Calculated properties

zeta-V4C3 by MACE-MPA-0 (machine-learned potential) => elastic stiffness coefficient c44 121.6 GPa, Voigt-Reuss-Hill Poisson ratio ν_VRH 0.305, polycrystalline longitudinal sound velocity 9.121 km s⁻¹, v_t (polycrystal) 4.835 km s⁻¹, elastic-constant Debye temperature T_D 751.4 K
CoGe2 (I4/mcm) by PET-OMat-S (machine-learned potential) => elastic stiffness coefficient c44 41.94 GPa, Voigt-Reuss-Hill Poisson ratio ν_VRH 0.276, polycrystalline longitudinal sound velocity 5.195 km s⁻¹, v_t (polycrystal) 2.889 km s⁻¹, elastic-constant Debye temperature T_D 395.5 K
AlB4N3As2 (R3m) by PET-MAD-S 1.6 (machine-learned potential) => elastic stiffness coefficient c44 85.50 GPa, Voigt-Reuss-Hill Poisson ratio ν_VRH 0.348, polycrystalline longitudinal sound velocity 7.914 km s⁻¹, v_t (polycrystal) 3.816 km s⁻¹, elastic-constant Debye temperature T_D 593.0 K
Fe4CoPd2Ni (I4/mmm) by SevenNet-l3i5 (machine-learned potential) => elastic stiffness coefficient c44 65.32 GPa, Voigt-Reuss-Hill Poisson ratio ν_VRH 0.375, polycrystalline longitudinal sound velocity 4.805 km s⁻¹, v_t (polycrystal) 2.152 km s⁻¹, elastic-constant Debye temperature T_D 311.0 K
Lu3Cu3SeS5 (P31m) by PET-OMat-S (machine-learned potential) => elastic stiffness coefficient c44 29.00 GPa, Voigt-Reuss-Hill Poisson ratio ν_VRH 0.300, polycrystalline longitudinal sound velocity 4.371 km s⁻¹, v_t (polycrystal) 2.334 km s⁻¹, elastic-constant Debye temperature T_D 285.6 K
Rb2SCl4Br2 (I4/mmm) by PET-OMat-S (machine-learned potential) => elastic stiffness coefficient c44 6.60 GPa, Voigt-Reuss-Hill Poisson ratio ν_VRH 0.223, polycrystalline longitudinal sound velocity 2.328 km s⁻¹, v_t (polycrystal) 1.389 km s⁻¹, elastic-constant Debye temperature T_D 145.5 K
MgTi4Ag2Zn (R-3m) by PBEsol => elastic stiffness coefficient c44 4.49 GPa, largest atomic spin magnetic moment 0.786 μB
Hf2VPt (P4/mmm) by BEEF-vdW (remark: doubtful: differences from other cells or methods may come from unequal k-meshes, smearings or other settings) => elastic stiffness coefficient c44 73.62 GPa
BaGe3O4 (P-62c), on the lattice of BaSn3O4 by MACE-MPA-0 (machine-learned potential) => elastic stiffness coefficient c44 20.28 GPa, Voigt-Reuss-Hill Poisson ratio ν_VRH 0.232
YSc2P3 (I4/mmm) by PET-OMAD-S (machine-learned potential) => elastic stiffness coefficient c44 40.78 GPa, Voigt-Reuss-Hill Poisson ratio ν_VRH 0.252, polycrystalline longitudinal sound velocity 6.779 km s⁻¹, v_t (polycrystal) 3.903 km s⁻¹, elastic-constant Debye temperature T_D 479.4 K
MgY2 (I4/mmm), on the lattice of MgLa2 by SevenNet-0 (machine-learned potential) (remark: doubtful: it relaxed to a cell whose proportions differ from the given one's by over 8%) => elastic stiffness coefficient c44 8.98 GPa, Voigt-Reuss-Hill Poisson ratio ν_VRH 0.394, polycrystalline longitudinal sound velocity 3.365 km s⁻¹, v_t (polycrystal) 1.407 km s⁻¹, elastic-constant Debye temperature T_D 147.2 K
Fe4IrAl5 (P4/mmm) by PET-OMat-S (machine-learned potential) => elastic stiffness coefficient c44 128.1 GPa, Voigt-Reuss-Hill Poisson ratio ν_VRH 0.274, polycrystalline longitudinal sound velocity 6.380 km s⁻¹, v_t (polycrystal) 3.562 km s⁻¹, elastic-constant Debye temperature T_D 512.1 K
ErNiO2 (R-3m) by MACE-MPA-0 (machine-learned potential) (remark: not the ground state) => elastic stiffness coefficient c44 21.92 GPa, Voigt-Reuss-Hill Poisson ratio ν_VRH 0.343, polycrystalline longitudinal sound velocity 4.833 km s⁻¹, v_t (polycrystal) 2.361 km s⁻¹, elastic-constant Debye temperature T_D 313.8 K
SrAuP (P6_3/mmc) by PET-OMat-S (machine-learned potential) => elastic stiffness coefficient c44 28.48 GPa, Voigt-Reuss-Hill Poisson ratio ν_VRH 0.278, polycrystalline longitudinal sound velocity 3.852 km s⁻¹, v_t (polycrystal) 2.136 km s⁻¹, elastic-constant Debye temperature T_D 246.9 K
Mg3RhO6 (R-3) by PET-OMat-S (machine-learned potential) => elastic stiffness coefficient c44 55.19 GPa, Voigt-Reuss-Hill Poisson ratio ν_VRH 0.315, polycrystalline longitudinal sound velocity 6.993 km s⁻¹, v_t (polycrystal) 3.637 km s⁻¹, elastic-constant Debye temperature T_D 543.7 K
TlHgNO3Cl2 (P63/mmc) by SevenNet-l3i5 (machine-learned potential) => elastic stiffness coefficient c44 3.71 GPa, Voigt-Reuss-Hill Poisson ratio ν_VRH 0.399, polycrystalline longitudinal sound velocity 1.740 km s⁻¹, v_t (polycrystal) 0.715 km s⁻¹, elastic-constant Debye temperature T_D 85.63 K